## monoclinic hafnium dioxide (#14), substitutional C on the O site, on the O site with 3 Hf neighbours at a mean 2.08 Å, net spin 0 μB at charge +6 and 1 μB at charge +5
r²SCAN results
remark: it has rearranged away from the named sites; one charge is never the lowest (negative U); an unsure charge correction
ΔQ in the one-dimensional configuration coordinate diagram (+6/+5): 3.28 amu^½ Å
maximum ionic displacement between the +6 and +5 charge states: 0.26 Å